GGA-PBEsol run on Cs2Cu2Br3Cl3 (Fmm2), on the lattice of Cs2Au2Br3Cl3 finished: hole mass (harmonic mean over directions) = 0.601 m_e
MACE-MPA-0 (machine-learned potential) run on wurtzite cadmium oxide finished: bulk modulus = 91 GPa; vs lab value: CdO (Fm-3m): bulk modulus 140 GPa
SevenNet-l3i5 (machine-learned potential) run on ZnPtAg2 (P4/mmm) (remark: doubtful: it relaxed to a cell whose proportions differ from the given one's by over 8%; without LO-TO splitting) finished: highest zone-center phonon = 181 cm⁻¹
r²SCAN+rVV10 run on ordered BaZr0.5Hf0.5O3 (P4/mmm) (remark: doubtful: it includes the strain energy of another functional's geometry) finished: formation energy = -3.7 eV per atom